Computed values

crystal  space group  case  functional  remark  result  measured
HfRuPtSi2  I-4m2  -  WC  -  calculated energy band gap 0.00 eV  -
Hf₂SiN₄  Cc  -  PBE  -  enthalpy of formation -1.25 eV per atom  -
MgCu2-type ScNi₂  -  -  r²SCAN  without LO-TO splitting  highest optical phonon frequency at Γ 330 cm⁻¹  -
Be2Cd4SeTe5  Pmm2  -  GLLB-SC  -  calculated energy band gap 1.86 eV  -
InAl2As3  P3m1  -  r²SCAN  -  volume 24.6 Å^3/atom  -
Pb₂SSe  -  2D form, +0.5% equibiaxial in-plane strain  PBEsol  doubtful  ionization potential 4.39 eV  -
CdSe  P63/mmc  -  PBEsol  -  compression modulus 70 GPa  CdSe (P63mc): bulk modulus = 53.2 GPa (ultrasonics)
TaVMoO₈  P1  P1 chemical order, 100% hetero-pairs  r2SCAN+rVV10  -  harmonic mean of the directional hole effective masses 2.008 m0  -
α-Ti  P63/mmc  -  PBEsol  -  elastic tensor component C13 82.10 GPa; elastic tensor component C33 199.6 GPa; elastic tensor component C44 41.80 GPa; isotropic Poisson ratio (VRH) 0.332; polycrystalline longitudinal sound velocity 6.123 km/s; isotropic aggregate VS 3.072 km/s  C13 = 69.4 GPa (single crystal), C33 = 181 GPa (α (hcp), single crystal, 298 K), C44 = 46.7 GPa (hexagonal, single crystal, 293 K), Poisson's ratio = 0.34 (>99% purity), longitudinal speed of sound = 6.263 km/s, transverse speed of sound = 3125 m/s (298 K)
Rb4Br3Cl  Pm-3m  -  PET-OMAD-S (machine-learned potential)  -  volume 38.9 Å^3/atom  -
WGa₄  Immm  -  PET-OMat-S (machine-learned potential)  -  volume 17.5 Å^3/atom  -
CdGa₂Bi₂  Cmmm  -  LDA  -  density of electronic states g(E) within roughly 0.2 eV on either side of the Fermi level 0.494 states/eV per atom  -
Ga3AlPBi3  Cm  -  r²SCAN  doubtful: it includes the strain energy of another functional's geometry  enthalpy of formation -0.07 eV per atom  -
Zn₂PbSn  Pm  under biaxial strain of +1% in the (001) plane  MACE-MPA-0 (machine-learned potential)  doubtful  volume 23.2 Å^3/atom  -
TiCoIrAl  Pmmm  -1% biaxial strain in the (010) plane  PBE  -  calculated energy band gap 0.00 eV  -
Ta₃W₃N₄  P4mm  uniaxial [110] strain of -0.5%  r²SCAN  -  density of electronic states g(E) within roughly 0.2 eV on either side of the Fermi level 0.262 states/eV per atom; strain energy per atom 0.589 meV atom⁻¹; stress along the uniaxial loading direction (positive for tension) -3.219 GPa  -
HfZr₂Nb₂N₅  I4mm  -  PBEsol  -  volume 11.2 Å^3/atom  -
Tl₃SbTe₃  R3m  -  PBEsol0  -  calculated energy band gap 1.53 eV  -
TaNb2CO2  Cm  -  PET-OMat-S (machine-learned potential)  -  volume 11.5 Å^3/atom  -
MgZn₂S₂Se  P3m1  (0001)-plane biaxial strain: +3%, cell clamped out of plane  HSE06@PBE  -  calculated direct gap Eg,dir 2.412 eV  -
InGaAl2O6  R3  at 5 GPa  MACE-MPA-0 (machine-learned potential)  -  volume 9.8 Å^3/atom  -
Cs₃La₃Si₂Cl₄  Cc  -  PBE  -  enthalpy of formation -1.24 eV per atom  -
CoAuAg₂  Pmm2  using the IrAuAg₂ cell parameters  LAK  -  calculated energy band gap 0.00 eV  -
NbSiC₂  Ima2  -  PBEsol  -  density of electronic states g(E) within roughly 0.4 eV on either side of the Fermi level 0.430 states/eV per atom  -